Compound & Symmetry & Case & Functional & Remark & Result \\
\hline
amorphous HfO$_{2}$ with a surface OH density of 6.7 nm⁻² & - & C atom (bonded to 2 H and 2 C; one of 2 alike) of intact adsorbed trimethyl(pyrrolidino)silane, adsorbate coverage of 0.84 per nm² & PBEsol ΔSCF on r²SCAN+rVV10 geometries & not checked against measurements; one small patch, and a learned potential made the glass & core-level C 1s binding-energy shift (relative to C bonded to 2 H and 2 C in gaseous SiMe3(NC4H8)) -0.96 eV \\
clean Ru(0001) surface & - & C atom (in C4H10AlO; bonded to H, O and 2 C) of reacted AlMe2(OiPr) (split into C4H10AlO (on Ru) and CH3 (on Ru)), adsorbate coverage of 0.99 per nm² & r²SCAN ΔSCF on r²SCAN+rVV10 geometries & not checked against measurements; other products may be lower & core-level C 1s binding-energy shift (relative to C bonded to H, O and 2 C in gaseous AlMe2(OiPr), after adding the adsorbate-free surface's work function) -0.88 eV; initial-state part of the C 1s shift (relative to C bonded to H, O and 2 C in gaseous AlMe2(OiPr), after adding the adsorbate-free surface's work function) 1.50 eV; final-state (screening) part of the C 1s shift (relative to C bonded to H, O and 2 C in gaseous AlMe2(OiPr), after adding the adsorbate-free surface's work function) -2.38 eV \\
bare TiN(100) & - & C atom (bonded to 3 H and In; one of 3 alike) of intact adsorbed InMe3, coverage 0.86 per nm² & PBEsol ΔSCF on r²SCAN+rVV10 geometries & not checked against measurements; the hole is probably overscreened in this small cell & C 1s core-electron binding energy shift (ΔCEBE) from C attached to 3 H and one In in gaseous Me3In, with the substrate's pre-adsorption work function φ added -2.08 eV \\
bare Si(100) slab with p(2×2) dimer buckling & - & C atom (bonded to H, O and 2 C) of intact adsorbed AlMe2(OiPr), adsorbate coverage of 0.85 per nm² & HSE06 ΔSCF on r²SCAN+rVV10 geometries & not checked against measurements; at best metastable, as a reacted form is lower; less sure, as electrons probably drifted into a level that the hole pulls down & C 1s CLS (zero at C attached to H, O and 2 C in gas-phase Me2AlOiPr) -0.06 eV \\
CH$_{3}$-functionalized a-SiO$_{2}$ with 4.1 Si-CH$_{3}$ sites per nm² & - & C atom (in a molecule with no bond to the surface; bonded to O and Co; one of 6 alike) of intact adsorbed dicobalt hexacarbonyl tert-butylacetylene, adsorbate coverage of 0.69 per nm² & r²SCAN ΔSCF on r²SCAN+rVV10 geometries & not checked against measurements; one small patch, and a learned potential made the glass; less sure, as electrons probably drifted into a level that the hole pulls down & core-level C 1s binding-energy shift (relative to C bonded to O and Co in gaseous CCTBA) -0.86 eV; final-state (screening) part of the C 1s shift (relative to C bonded to O and Co in gaseous CCTBA) -0.54 eV \\
amorphous Al2O3 with 7.2 OH per nm² & - & C atom (bonded to 2 H, N and C; one of 2 alike) of intact adsorbed HNEt2, coverage 0.90 per nm² & PBEsol ΔSCF on r²SCAN+rVV10 geometries & not checked against measurements; one small patch, and a learned potential made the glass; the surface is metastable, as it has a lower form & core-level C 1s binding-energy shift (relative to C bonded to 2 H, N and C in gaseous HNEt2) 0.18 eV \\
clean Mo(110) surface & - & C atom (bonded to 3 H and C; one of 2 alike) of intact adsorbed iPrOH, adsorbate coverage of 0.89 per nm² & PBEsol ΔSCF on r²SCAN+rVV10 geometries & not checked against measurements; the hole is probably overscreened in this small cell & core-level C 1s binding-energy shift (relative to C bonded to 3 H and C in gaseous iPrOH, after adding the adsorbate-free surface's work function) -0.41 eV \\
wurtzite aluminum nitride & - & C-vacancy pair (C$_{N}$–V$_{N}$), charge +2, atom: C with 4 Al at 1.85 to 1.94 Å, part of the defect & HSE06 ΔSCF on r²SCAN geometries & such values missed their lab check & C 1s XPS chemical shift vs. C on the N site (q = -1) 1.97 eV \\
β-gallium(III) oxide & C2/m, No. 12 & C interstitial (C$_{i}$), charge +2, atom: C with 2 O at 1.27 to 1.31 Å and 1 Ga at 1.96 Å, part of the defect & r²SCAN ΔSCF & such values missed their lab check; less sure, as charge may have moved towards the hole & C 1s BE shift referenced to the C_i defect with charge +4 -3.32 eV; final-state contribution to the C 1s core-level shift relative to interstitial C in charge state +4 -0.23 eV \\
CoSi$_{2}$(111) without adsorbates, its outer trilayer consisting of one Co plane between two Si planes & - & C atom (in C6H16NSi; bonded to H, N and 2 C; one of 2 alike) of reacted SiH3(NiPr2) (split into C6H16NSi (on Co and Si) and H (on Co and Si)), adsorbate coverage of 0.91 per nm² & r²SCAN ΔSCF on r²SCAN+rVV10 geometries & not checked against measurements; other products may be lower & core-level C 1s binding-energy shift (relative to C bonded to H, N and 2 C in gaseous SiH3(NiPr2), after adding the adsorbate-free surface's work function) -0.72 eV; initial-state part of the C 1s shift (relative to C bonded to H, N and 2 C in gaseous SiH3(NiPr2), after adding the adsorbate-free surface's work function) 1.33 eV; final-state (screening) part of the C 1s shift (relative to C bonded to H, N and 2 C in gaseous SiH3(NiPr2), after adding the adsorbate-free surface's work function) -2.05 eV \\
SiO2 on the polar faces of 4H-SiC (model 4) & - & C atom (bonded to 1 H at 1.09 Å and 3 C at 1.63 to 1.65 Å; 1.5 Å from the defect's centre; 0.9 Å into the 4H-SiC from the interface at the Si face (0001) of 4H-SiC) at a regular C-C bond with added H (charge +1; 0.2 Å into the 4H-SiC from the interface at the Si face (0001) of 4H-SiC) in a stack & PBEsol ΔSCF on HSE06 geometries & atoms' shifts narrowly missed their lab check; one small model of the interface; the passivant doesn't stay bonded at the defect & C 1s core-level shift relative to the mean binding energy inside defect-free 4H-SiC 3.07 eV; C 1s initial-state shift with respect to the average binding energy in the interior of the 4H-SiC without the defect 2.66 eV; core-hole relaxation contribution to the C 1s chemical shift vs. the defect-free 4H-SiC interior average 0.41 eV \\
clean Cu(111) surface & - & C atom (in C3H9Si; bonded to 3 H and Si; one of 3 alike) of the adsorbed product of the step SiMe3(NMe2) → SiMe3* + NMe2*, adsorbate coverage of 1.14 per nm² & RPBE ΔSCF on r²SCAN+rVV10 geometries & not checked against measurements; the product may have lower forms & C 1s core-level shift vs. C bound to 3 H and Si in gas-phase DMATMS after adding the work function of the adsorbate-free surface -1.36 eV \\
Ir(111)-(2×2)-O (θ = 1/4, fcc sites) & - & C atom (bonded to 3 H and N; C-N 1.46 Å; one of 8 alike) of intact adsorbed Ta(NMe2)5, adsorbate coverage of 0.98 per nm² & r²SCAN ΔSCF on r²SCAN+rVV10 geometries & not checked against measurements; at best metastable, as a reacted form is lower & C 1s core-level shift (CLS) referenced to C bonded to 3 H and N in a free Ta(NMe2)5 molecule, with the adsorbate-free substrate's work function added 0.41 eV; initial-state part of the C 1s shift (relative to C bonded to 3 H and N in gaseous Ta(NMe2)5, after adding the adsorbate-free surface's work function) 1.93 eV; final-state (screening) part of the C 1s shift (relative to C bonded to 3 H and N in gaseous Ta(NMe2)5, after adding the adsorbate-free surface's work function) -1.52 eV \\
bare (110) face of NiAl & - & C atom (bonded to O and Mo, and to Ni and Al of the surface; one of 2 alike) of intact adsorbed Mo(CO)6, adsorbate coverage of 1.08 per nm² & r²SCAN ΔSCF on r²SCAN+rVV10 geometries & not checked against measurements; at best metastable, as a reacted form is lower & C 1s core-level shift (work function of the adsorbate-free surface added) with respect to C bound to O and Mo in gaseous molybdenum hexacarbonyl -3.14 eV; initial-state part of the C 1s shift (relative to C bonded to O and Mo in gaseous hexacarbonylmolybdenum, after adding the adsorbate-free surface's work function) 0.47 eV; final-state (screening) part of the C 1s shift (relative to C bonded to O and Mo in gaseous hexacarbonylmolybdenum, after adding the adsorbate-free surface's work function) -3.61 eV \\
clean W(110) surface & - & C atom (in CH3; bonded to 3 H, and to 3 W of the surface; one of 2 alike) of reacted HfCp2Me2 (split into C10H10Hf (on W) and 2 × CH3 (on W)), adsorbate coverage of 0.88 per nm² & PBEsol ΔSCF on r²SCAN+rVV10 geometries & not checked against measurements; other products may be lower & core-level C 1s binding-energy shift (relative to C bonded to 3 H and Hf in gaseous HfCp2Me2, after adding the adsorbate-free surface's work function) 0.81 eV \\
bare (-111) surface of monoclinic ZrO$_{2}$ & - & C atom (in C4F4; bonded to 2 C, and to Zr of the surface) of reacted hexafluorobutadiene (split into C4F4 (on O and Zr) and 2 × F (on Zr)), adsorbate coverage of 0.75 per nm² & HSE06 ΔSCF on r²SCAN+rVV10 geometries & not checked against measurements; other products may be lower; less sure, as electrons probably drifted into a level that the hole pulls down & core-level C 1s binding-energy shift (relative to C bonded to 2 C and F in gaseous C4F6) -4.92 eV \\
clean c-TaN(100) with a distorted structure & - & C atom (bonded to 3 H and O) of intact adsorbed MeOH, adsorbate coverage of 0.65 per nm² & r²SCAN ΔSCF on r²SCAN+rVV10 geometries & not checked against measurements; the thin slab distorts; the surface is metastable, as it has a lower form; the slab is probably too thin, so it may be 0.4 eV off & core-level C 1s binding-energy shift (relative to C bonded to 3 H and O in gaseous MeOH, after adding the adsorbate-free surface's work function) -1.44 eV; initial-state part of the C 1s shift (relative to C bonded to 3 H and O in gaseous MeOH, after adding the adsorbate-free surface's work function) 1.14 eV; final-state (screening) part of the C 1s shift (relative to C bonded to 3 H and O in gaseous MeOH, after adding the adsorbate-free surface's work function) -2.58 eV \\
bare Ge(100), with buckled dimers (p(2×2)) & - & C atom (bonded to 2 C and O) of intact adsorbed acetylacetone (enol), coverage 0.78 per nm² & PBEsol ΔSCF on r²SCAN+rVV10 geometries & not checked against measurements; less sure, as electrons probably drifted into a level that the hole pulls down & C 1s core-level shift relative to C bonded to O and 2 C in gas-phase Hacac (heavy-atom neighbors at 1.25, 1.43 and 1.50 Å) -2.47 eV \\
Si$_{3}$N$_{4}$(0001) (β phase, NH$_{2}$: 6.0 nm⁻², NH: 6.0 nm⁻²) & - & C atom (in C12H27HfO3; bonded to O and 3 C; one of 3 alike) of the adsorbed product of the step N-H* + Hf(OtBu)4 → N-Hf(OtBu)3* + tBuOH, adsorbate coverage of 0.67 per nm² & HSE06 ΔSCF on r²SCAN+rVV10 geometries & not checked against measurements; the product may have lower forms & core-level C 1s binding-energy shift (relative to C bonded to O and 3 C in gaseous Hf(OtBu)4) -1.11 eV \\
bare (110) face of RuAl & - & C atom (bonded to 2 H, C and S) of intact adsorbed EtSH, adsorbate coverage of 1.00 per nm² & RPBE ΔSCF on r²SCAN+rVV10 geometries & not checked against measurements; at best metastable, as a reacted form is lower & core-level C 1s binding-energy shift (relative to C bonded to 2 H, C and S in gaseous EtSH, after adding the adsorbate-free surface's work function) -1.83 eV \\
bare (100) face of MgO & - & C atom (bonded to 3 H and In; one of 3 alike) of intact adsorbed InMe3, adsorbate coverage of 0.71 per nm² & r²SCAN ΔSCF on r²SCAN+rVV10 geometries & not checked against measurements & C 1s core-electron binding energy shift (ΔCEBE) from C attached to 3 H and one In in gaseous Me3In -1.35 eV; initial-state part of the C 1s shift (relative to C bonded to 3 H and In in gaseous InMe3) -0.38 eV; final-state (screening) part of the C 1s shift (relative to C bonded to 3 H and In in gaseous InMe3) -0.97 eV \\
bare C54-TiSi2(001) & - & C atom (in C2H6In; bonded to 3 H and In) of reacted InMe3 (split into C2H6In (on Si and Ti) and CH3 (on Si)), coverage 0.64 per nm² & RPBE ΔSCF on r²SCAN+rVV10 geometries & not checked against measurements; the thin slab distorts; the surface is metastable, as it has a lower form; other products may be lower & C 1s core-electron binding energy shift (ΔCEBE) from C attached to 3 H and one In in gaseous Me3In, with the substrate's pre-adsorption work function φ added -1.53 eV \\